Within HSE06+D3, Ta2NbSe6H3 (space group Cm) is found to have a cell volume per atom of 16.8 Å³ per atom.